Calculated properties

Calculations on Rb2Mn3F12 (R-3m) with r2SCAN+U (remark: the magnetic order is undecided) yield a net magnetization of 0.65 Bohr magnetons per atom.

Calculations on SrCuSb (P6₃/mmc) with DFT-r2SCAN yield a net magnetization of 0.00 Bohr magnetons per atom.

Calculations on Sc₃ZnC₄ (Immm) with DFT-r2SCAN yield a net magnetization of 0.00 Bohr magnetons per atom.

Calculations on AgSbF6 (Fm-3m) with DFT-PBE yield a net magnetization of 0.00 Bohr magnetons per atom.

With DFT-r2SCAN, we obtain for TiBN (Cmcm) a net magnetization of 0.00 Bohr magnetons per atom.

With r2SCAN+rVV10, we obtain for NaSrTiRuO₆ (C2/m) a net magnetization of 0.00 Bohr magnetons per atom.

With DFT-r2SCAN, we obtain for ordered Cs₀.₅Na₀.₅F (Cmcm) a net magnetization of 0.00 Bohr magnetons per atom.

Calculations on Ge-II with DFT-HSE06 yield a net magnetization of 0.00 Bohr magnetons per atom.

With DFT-r2SCAN, we obtain for Ca₂In₂Te₃ (R3̄m) a net magnetization of 0.00 Bohr magnetons per atom.

Calculations on La₂CoAgSb₄ (P4/nmm) with DFT-r2SCAN (remark: the magnetic order is undecided) yield a net magnetization of 0.00 Bohr magnetons per atom.

With r2SCAN+rVV10, we obtain for La₃Au₃Bi₄ (I4̄3d) a net magnetization of 0.00 Bohr magnetons per atom.

Calculations on Li3SrGa8 (P6/mmm) with DFT-r2SCAN yield a net magnetization of 0.00 Bohr magnetons per atom.

Calculations on Rb₃ZrF₇ (P4/mbm) with DFT-r2SCAN yield a net magnetization of 0.00 Bohr magnetons per atom.

Calculations on NiThTe3 (Cmcm) with DFT-r2SCAN yield a net magnetization of 0.00 Bohr magnetons per atom.

Calculations on Ni₄Nb₂O₉ (C2/c) with r2SCAN+U yield a net magnetization of 0.00 Bohr magnetons per atom.

Calculations on Ta5Zn18 (P4/mmm) with DFT-r2SCAN yield a net magnetization of 0.00 Bohr magnetons per atom.

With r2SCAN+U+rVV10, we obtain for Ag2FeCl4 (I-42m) a net magnetization of 0.00 Bohr magnetons per atom.

With DFT-r2SCAN, we obtain for CrOs₄ (P6₃/mmc) a net magnetization of 0.00 Bohr magnetons per atom.

Calculations on HfCrGe (I4/mmm) with DFT-r2SCAN yield a net magnetization of 0.00 Bohr magnetons per atom.

With r2SCAN+rVV10, we obtain for Cu₃MnSeS₃ (R3m) a net magnetization of 0.00 Bohr magnetons per atom.

With DFT-r2SCAN, we obtain for ThTaON2 (Pnma) a net magnetization of 0.00 Bohr magnetons per atom.

Calculations on RbCuSb₂Te₄ (P2₁/m) with r2SCAN+rVV10 yield a net magnetization of 0.00 Bohr magnetons per atom.

Calculations on Li₈Fe₃Pd₉ (Pmmm) with DFT-r2SCAN yield a net magnetization of 0.58 Bohr magnetons per atom.

With r2SCAN+U, we obtain for MnCrCl4 (Fdd2) a net magnetization of 0.67 Bohr magnetons per atom.

With r2SCAN+rVV10, we obtain for Cu₂TaPN₄ (I4̄) a net magnetization of 0.00 Bohr magnetons per atom.

Calculations on RbLuHfO₄ (P2₁/c) with HSEsol yield a net magnetization of 0.00 Bohr magnetons per atom.

Calculations on AgInSn₂S₆ (C2/m) with DFT-r2SCAN yield a net magnetization of 0.00 Bohr magnetons per atom.

Calculations on RbSrYF₆ (P6̄) with DFT-HSE06 yield a net magnetization of 0.00 Bohr magnetons per atom.

With DFT-r2SCAN, we obtain for L12 Pt3Pb (Pm-3m) a net magnetization of 0.00 Bohr magnetons per atom.

With r2SCAN+U, we obtain for Cs₂FeAuF₆ (P4/mmm) a net magnetization of 0.00 Bohr magnetons per atom.

With DFT-r2SCAN, we obtain for K₂Nb₂MoO₉ (Cm) a net magnetization of 0.00 Bohr magnetons per atom.

Calculations on Li₂BeO₂ (I4̄2d) with r2SCANh yield a net magnetization of 0.00 Bohr magnetons per atom.